| formula | space group | theory | result |
|---|---|---|---|
| C15H10BrClO3 | P-1 | r²SCAN+rVV10 | quadrupole coupling size (Cl) 68.3 MHz; highest NQR line (Cl) 34.3 MHz |
| HfZr₂NiPd₃As₄ | Pm | r²SCAN | quadrupole coupling size (Ni) 15.1 MHz; highest NQR line (Ni) 7.70 MHz |
| Rh₅Ga₂Sb | Pbam | r²SCAN | quadrupole coupling size (Sb) 146 MHz; highest NQR line (Sb) 43.9 MHz |
| Mg2NiRhSb2 | Ibam | r²SCAN | quadrupole coupling size (Sb) 190 MHz; highest NQR line (Sb) 56.9 MHz |
| SrPtH₂Cl₈ | P1̄ | r²SCAN+rVV10 | quadrupole coupling size (H) 0.092 MHz; highest NQR line (H) 0.071 MHz |
| SrLa₂Ni | C2/m | r²SCAN | quadrupole coupling size (La) 31.9 MHz; highest NQR line (La) 6.37 MHz; field gradient Vzz (Ni) 11.0 ×10²¹ V/m²; field gradient's asymmetry (Ni) 0.54; quadrupole coupling size (Ni) 43.2 MHz; highest NQR line (Ni) 22.6 MHz |
| GaVS₂ | P6̄m2 | r²SCAN | quadrupole coupling size (V) 4.30 MHz; highest NQR line (V) 0.922 MHz; field gradient Vzz (S) 1.21 ×10²¹ V/m²; field gradient's asymmetry (S) 0.00; quadrupole coupling size (S) 2.04 MHz; highest NQR line (S) 1.02 MHz |
| Sr₃Zn₃Bi | P6₃/m | r²SCAN | quadrupole coupling size (Bi) 441 MHz; highest NQR line (Bi) 73.5 MHz |
| NaOCN | R3m | r²SCAN | quadrupole coupling size (N) 0.489 MHz; highest NQR line (N) 0.367 MHz |
| CaLaMgNbO₆ | Cm | r²SCAN | quadrupole coupling size (La) 70.8 MHz; highest NQR line (La) 14.6 MHz; field gradient Vzz (Mg) 0.55 ×10²¹ V/m²; field gradient's asymmetry (Mg) 0.80; quadrupole coupling size (Mg) 2.66 MHz; highest NQR line (Mg) 0.726 MHz |
| ScCr₆Si₆ | P6/mmm | r²SCAN | quadrupole coupling size (Cr) 17.9 MHz; highest NQR line (Cr) 9.14 MHz |
| RbCaVS₄ | P2₁/m | r²SCAN+rVV10 | quadrupole coupling size (Ca) 2.01 MHz; highest NQR line (Ca) 0.421 MHz; field gradient Vzz (V) -1.53 ×10²¹ V/m²; field gradient's asymmetry (V) 0.77; quadrupole coupling size (V) 1.92 MHz; highest NQR line (V) 0.386 MHz |
| LiAc2BiO6 | P21/c | r²SCAN | quadrupole coupling size (Bi) 36.9 MHz; highest NQR line (Bi) 5.69 MHz; field gradient Vzz (Ac) -25.0 ×10²¹ V/m²; field gradient's asymmetry (Ac) 0.40 |
| CaInSb | Cmcm | r²SCAN+rVV10 | quadrupole coupling size (In) 268 MHz; highest NQR line (In) 42.1 MHz; field gradient Vzz (Sb) -16.1 ×10²¹ V/m²; field gradient's asymmetry (Sb) 0.13; quadrupole coupling size (Sb) 212 MHz; highest NQR line (Sb) 63.3 MHz |
| LaNi₂Ag₃ | P6/mmm | r²SCAN | quadrupole coupling size (Ni) 4.36 MHz; highest NQR line (Ni) 2.18 MHz; field gradient Vzz (Ag) 9.75 ×10²¹ V/m²; field gradient's asymmetry (Ag) 0.71 |
| VZn₂In | P4/mmm | r²SCAN | quadrupole coupling size (Zn) 9.51 MHz; highest NQR line (Zn) 2.69 MHz; field gradient Vzz (In) 10.8 ×10²¹ V/m²; field gradient's asymmetry (In) 0.00; quadrupole coupling size (In) 202 MHz; highest NQR line (In) 33.6 MHz |
| Zr₂RuRh | P4/mmm | r²SCAN | quadrupole coupling size (Ru) 10.1 MHz; highest NQR line (Ru) 3.04 MHz; field gradient Vzz (Rh) -1.41 ×10²¹ V/m²; field gradient's asymmetry (Rh) 0.00 |
| ScNiRu | Imma | r²SCAN | quadrupole coupling size (Ni) 10.6 MHz; highest NQR line (Ni) 5.31 MHz; field gradient Vzz (Ru) -6.45 ×10²¹ V/m²; field gradient's asymmetry (Ru) 0.72; quadrupole coupling size (Ru) 71.7 MHz; highest NQR line (Ru) 19.9 MHz |
| BaSrPdPt | Amm2 | r²SCAN | quadrupole coupling size (Sr) 29.1 MHz; highest NQR line (Sr) 4.82 MHz |
| Ru₂AlAs | P4/mmm | r²SCAN | quadrupole coupling size (Al) 4.59 MHz; highest NQR line (Al) 1.38 MHz; field gradient Vzz (As) -1.26 ×10²¹ V/m²; field gradient's asymmetry (As) 0.00; quadrupole coupling size (As) 9.48 MHz; highest NQR line (As) 4.74 MHz |
| SrCa₂GeO | P4/mmm | r²SCAN | quadrupole coupling size (Ca) 4.14 MHz; highest NQR line (Ca) 0.888 MHz; field gradient Vzz (Ge) 4.76 ×10²¹ V/m²; field gradient's asymmetry (Ge) 0.00; quadrupole coupling size (Ge) 22.6 MHz; highest NQR line (Ge) 3.76 MHz |
| Sc₂Ni₂Ga | Cmmm | r²SCAN | quadrupole coupling size (Ni) 22.7 MHz; highest NQR line (Ni) 12.7 MHz; field gradient Vzz (Ga) -9.83 ×10²¹ V/m²; field gradient's asymmetry (Ga) 0.28; quadrupole coupling size (Ga) 40.6 MHz; highest NQR line (Ga) 20.6 MHz |
| Ti3Co2Sn3 | P-62m | r²SCAN | quadrupole coupling size (Co) 19.1 MHz; highest NQR line (Co) 4.09 MHz; field gradient Vzz (Sn) -11.9 ×10²¹ V/m²; field gradient's asymmetry (Sn) 0.56 |
| Ti₃Cu₂O | P4₁32 | r²SCAN | quadrupole coupling size (Cu) 4.99 MHz; highest NQR line (Cu) 2.56 MHz; field gradient Vzz (O) 1.41 ×10²¹ V/m²; field gradient's asymmetry (O) 0.01; quadrupole coupling size (O) 0.871 MHz; highest NQR line (O) 0.261 MHz |